First-principles data

[r2SCAN+rVV10] perovskite modification of BaZrO3, biaxially strained (111) film, ε = +2%, space group R-3c, pseudo-cubic frame with a ≤ b ≤ c (remark: this method missed its lab check; r2SCAN+rVV10 missed a lab check of how strain shifts anatase's soft mode): soft-mode fraction of the ionic dielectric constant along b = 0.44, c-axis soft-mode contribution normalized to the c-axis ionic dielectric constant = 0.44